Calculations on Fe2Co2PtNi in Amm2 (biaxially strained by +2.4% in the (010) plane) with PBEsol (remark: doubtful) yield a strain energy per atom of 10.28 meV per atom. Calculations on Ba2HfPbO6 in P4/mmm (-1.2% uniaxial strain along [001]) with r2SCAN yield a strain energy per atom of 1.723 meV per atom and a uniaxial stress (tension positive) of -3.088 GPa. With PBE+D3(BJ), we obtain for W2S3Se in Cm (-1% strain applied along the [010] axis) a strain energy per atom of 1.387 meV per atom and a uniaxial stress (tension positive) of -2.349 GPa. With rigid-ion Morse (force field), we obtain for rutile SnO2 in P42/mnm ((001) biaxial strain, ε∥ = +1.6%, ε⊥ = 0) a strain energy per atom of 8.988 meV per atom and an average in-plane stress (tensile positive) of 7.191 GPa.